First-principles data

Re2SSeTe2 (R3m); r2SCAN+D3(BJ); mean atomic volume: 21.4 Å³/atom
orthorhombic Ca2Ga2O5 (No. 46), +2.4% [010] uniaxial strain; GGA-PBEsol; mean atomic volume: 12.2 Å³/atom
rhombohedral ordered Mg0.5Zn0.5S0.5Se0.5 (No. 160), (10-10) plane strained biaxially by +2%; CHGNet 0.3.0+D3(BJ) (machine-learned potential); mean atomic volume: 22.9 Å³/atom
W3S2Se2Te2 (P3m1), -2% biaxial strain in the (0001) plane; vdW-DF-cx; mean atomic volume: 20.9 Å³/atom
cubic Ca8Rh (No. 225); HSE; mean atomic volume: 39.8 Å³/atom
trigonal NbZr3Se6Te2 (No. 156); rev-vdW-DF2; mean atomic volume: 25.5 Å³/atom
monoclinic Ti2AsPSe8 (No. 12), (001) plane strained biaxially by -1.2%; rev-vdW-DF2; mean atomic volume: 21.8 Å³/atom
Sc3Sn (Pm-3m); SevenNet-0 (machine-learned potential); mean atomic volume: 23.0 Å³/atom